Calculated properties

Q: What does r2SCAN+D3(BJ) give for monoclinic CuV2S6 (C2/m, No. 12) (remark: doubtful)?
A: The density of states within about 0.2 eV of the Fermi energy is 0.428 states/eV per atom.

Task: estimate the DFT (r2SCAN) result for YLi2Ga2 (I4/mmm).
Answer: density of states within about 0.2 eV of the Fermi energy 0.403 states/eV per atom

Task: estimate the DFT (r2SCAN) result for cubic TiV4Cr (F-43m, No. 216) (remark: doubtful: a missing or small moment may come from starting with too little spin, or none).
Answer: density of states within about 0.2 eV of the Fermi energy 1.584 states/eV per atom

Q: What does SG4 give for orthorhombic Nb2V3Pt (Cmmm, No. 65)?
A: The density of states within about 0.2 eV of the Fermi energy is 0.892 states/eV per atom.